[rev-vdW-DF2] bilayer of H-MoSeTe (Se-Mo-Te from the bottom) on H-MoSeTe (Te-Mo-Se from the bottom) midway between AbA BaB and AbA CbC stacking, site letters run upward through the stack, cations lowercase and anions uppercase (remark: not checked against measurements; sensitive to the choice of valence shells): E − E(AbA BaB) = 20.91 meV per unit cell, interlayer spacing d (between the facing atomic planes) = 3.219 angstrom
[r2SCAN+rVV10] bilayer of H-WSeTe (Se-W-Te from the bottom) with its upper layer shifted 5/6 of the cell's long diagonal from AbA AcA stacking, sites lettered from the bottom, anions in capitals, AbA BaB is at 1/3 (remark: not checked against measurements): E − E(AbA BaB) = 58.65 meV per unit cell, interlayer spacing d (between the facing atomic planes) = 3.800 angstrom, dipole potential step (upper vacuum relative to lower vacuum) = 1397.5 mV